DFT results

With r²SCAN, we obtain for Bi2S7Sr2 (Imma) a density of 4.655 g/cm³, a mean distance to the nearest neighbour of 2.705 Å, a lattice constant a of 10.27 Å, a lattice constant b of 10.85 Å, a lattice constant c of 10.47 Å and a mean distance from the S site to its first shell of neighbours of 2.624 Å.
With r²SCAN, we obtain for BePPbSb (Cc) a density of 6.183 g/cm³, a mean distance to the nearest neighbour of 2.371 Å, a lattice constant a of 8.263 Å, a lattice constant b of 8.272 Å, a lattice constant c of 7.069 Å and a β of the conventional cell of 124.9 °.
With r²SCAN, we obtain for CuIr7 (Fm-3m) (under biaxial strain of -2% in the (001) plane) a density of 21.33 g/cm³, a mean distance to the nearest neighbour of 2.650 Å, a shortest distance from Cu to its first shell of neighbours of 2.650 Å, a longest distance from Cu to its first shell of neighbours of 2.706 Å and a strain normal to the (001) plane of 2.122 %.
With GGA-PBEsol, we obtain for FeMnNi2 (P4/mmm) a density of 8.865 g/cm³ and a mean distance to the nearest neighbour of 2.457 Å.
Calculations on BiInPd4Sb2 (P1) with r²SCAN yield a density of 9.861 g/cm³, a mean distance to the nearest neighbour of 2.721 Å, a lattice constant a of 7.028 Å, a lattice constant b of 7.037 Å and a lattice constant c of 8.229 Å.
With GGA-PBEsol, we obtain for AlRhTa4 (I422) a density of 14.12 g/cm³, a mean distance to the nearest neighbour of 2.634 Å, a lattice constant a of 6.351 Å, a lattice constant c of 4.978 Å and a mean distance from the Al site to its 10 nearest neighbours of 2.663 Å.
With r2SCAN+D3(BJ), we obtain for Lu2O5Se (Aem2) a density of 7.782 g/cm³, a mean distance to the nearest neighbour of 1.897 Å, a lattice constant a of 10.53 Å, a lattice constant b of 15.65 Å, a lattice constant c of 5.272 Å and a mean distance from the Lu site to its first shell of neighbours of 2.133 Å.
Calculations on ordered Sr3Si0.5Ge0.5O (P4/mmm) with GGA-PBEsol yield a density of 4.395 g/cm³, a mean distance to the nearest neighbour of 2.702 Å, a lattice constant a of 4.992 Å, a lattice constant c of 9.983 Å and a mean distance from the Sr site to its 2 nearest neighbours of 2.496 Å.